{"compound": "Pt3SnS4Se4", "space_group": "Cm", "system": "2D sheet, 1 layer", "method": "r²SCAN+D3(BJ)", "formation enthalpy [eV per atom]": -0.40}